Computed values

[revPBE] Zr2CN [No. 12], -1.6% uniaxial strain parallel to [010]: electronic DOS in a window of about ±0.4 eV centered on the Fermi energy = 0.280 states/eV per atom
[revPBE] Zr10CrSb5 [No. 97], uniaxial [110] strain of +2%, laterally clamped: electronic DOS in a window of about ±0.4 eV centered on the Fermi energy = 0.891 states/eV per atom, E(ε) − E(0) = 5.743 meV atom⁻¹, tension-positive uniaxial stress = 3.996 GPa
[DFT-LDA] WMo2ReSe8 [P-6m2]: electronic DOS in a window of about ±0.4 eV centered on the Fermi energy = 0.259 states/eV per atom
[DFT-LDA] HfTi5N6 [No. 10]: electronic DOS in a window of about ±0.4 eV centered on the Fermi energy = 0.390 states/eV per atom
[DFT (PBEsol)] TaNb2N3 [No. 11], uniaxial [001] strain of +2%, laterally clamped: electronic DOS in a window of about ±0.4 eV centered on the Fermi energy = 0.416 states/eV per atom, E(ε) − E(0) = 5.565 meV atom⁻¹, tension-positive uniaxial stress = 8.624 GPa
[DFT-LDA] Co3Ni3Sn4S4 [No. 8]: electronic DOS in a window of about ±0.4 eV centered on the Fermi energy = 0.642 states/eV per atom
[DFT (PBEsol)] ZrRu6Ge3Si3 [P-6m2], on the lattice of ZrCo6Ge3Si3: electronic DOS in a window of about ±0.4 eV centered on the Fermi energy = 0.752 states/eV per atom
[DFT (PBE)] VZr [No. 221], uniaxial [001] strain of +2.4%, laterally clamped: electronic DOS in a window of about ±0.4 eV centered on the Fermi energy = 1.107 states/eV per atom, largest local magnetic moment (spin contribution) = 2.728 μ_B
[r2SCAN+rVV10] ordered ReW0.5Mo0.5Te4 [No. 6], 1.5 GPa: electronic DOS in a window of about ±0.4 eV centered on the Fermi energy = 0.362 states/eV per atom
[r2SCAN meta-GGA] ScNbC2 [Pmma], on the lattice of ScNbB2: electronic DOS in a window of about ±0.4 eV centered on the Fermi energy = 0.135 states/eV per atom
[PBEsol+D3(BJ)] sodium peroxide [No. 123]: electronic DOS in a window of about ±0.4 eV centered on the Fermi energy = 0.511 states/eV per atom
[r2SCAN meta-GGA] HfNbCN [R3m]: electronic DOS in a window of about ±0.4 eV centered on the Fermi energy = 0.319 states/eV per atom
[PBE+D3] SrAl3Ga [No. 22]: electronic DOS in a window of about ±0.4 eV centered on the Fermi energy = 0.256 states/eV per atom
[DFT (PBEsol)] CoAg2Al [No. 156], ↑↓↑↓ spin stacking of (0001) planes: electronic DOS in a window of about ±0.4 eV centered on the Fermi energy = 0.679 states/eV per atom, largest local magnetic moment (spin contribution) = 1.268 μ_B
[DFT (PBEsol)] Mn3Cd3O8 [No. 12], +0.75% uniaxial strain parallel to [010] (remark: doubtful): electronic DOS in a window of about ±0.4 eV centered on the Fermi energy = 0.268 states/eV per atom, DOS spin polarization near EF = -5.67 %
[DFT (PBE)] Co3Ni2Si10 [No. 71], biaxially strained by -2% in the (100) plane (remark: doubtful: the k-mesh, or the interpolation on it, may be too coarse): electronic DOS in a window of about ±0.4 eV centered on the Fermi energy = 0.213 states/eV per atom